| crystal | symmetry | system | functional | distance from the Hf atom to its nearest neighbour, Te (charge +2) [Å] | displacement of the Hf atom from the lattice site (charge +2) [Å] | distance from the Hf atom to its nearest neighbour, Te (charge +1) [Å] | displacement of the Hf atom from the lattice site (charge +1) [Å] | distance from the Hf atom to its nearest neighbour, Te (charge 0) [Å] | displacement of the Hf atom from the lattice site (charge 0) [Å] |
|---|---|---|---|---|---|---|---|---|---|
| ZnTe | F-43m | Hf on Zn's site | DD-RSH-CAM | 2.71 | 0.10 | 2.76 | 0.06 | 2.76 | 0.00 |